Computed values

[PET-OMAD-S (machine-learned potential)] KHgSb in P63mc, hexagonal: enthalpy of formation = -0.29 eV/atom
[PET-OMat-S (machine-learned potential)] Ga2NP in P-6m2, hexagonal (remark: doubtful: it includes the strain energy of another functional's geometry): enthalpy of formation = 0.41 eV/atom
[PBE] ordered Cd0.25Mg0.75O in Cm, monoclinic (remark: doubtful: it includes the strain energy of another functional's geometry): enthalpy of formation = -2.13 eV/atom
[PBE] Au2CuSn in Pmm2 (remark: doubtful: it includes the strain energy of another functional's geometry): enthalpy of formation = -0.01 eV/atom
[vdW-DF] Ir5Ni3Ge4 in Pmm2, orthorhombic (remark: doubtful: it includes the strain energy of another functional's geometry): enthalpy of formation = 0.11 eV/atom
[LDA] Ti2Ge in Fd-3m, cubic (remark: doubtful: it includes the strain energy of another functional's geometry): enthalpy of formation = -0.10 eV/atom
[SevenNet-l3i5 (machine-learned potential)] MgIn2HfO6 in P-6m2, hexagonal: enthalpy of formation = -2.18 eV/atom
[r²SCAN] GeBiSb3Te7 in P3m1 (remark: doubtful: it includes the strain energy of another functional's geometry): enthalpy of formation = -0.13 eV/atom
[PBE] Ca3LaGe8 in P-4m2, tetragonal: enthalpy of formation = -0.47 eV/atom
[LDA] TiWSi4 in F222, orthorhombic (remark: doubtful: it includes the strain energy of another functional's geometry): enthalpy of formation = -0.52 eV/atom
[MACE-MPA-0 (machine-learned potential)] LaAlO3 in P3m1, trigonal: enthalpy of formation = -2.83 eV/atom; vs experiment: LaAlO3 (perovskite, R-3c): formation enthalpy = -1801.6 kJ/mol (298 K)
[PBE] Mn2Ag3Ni3 in P-4m2, tetragonal: enthalpy of formation = 0.14 eV/atom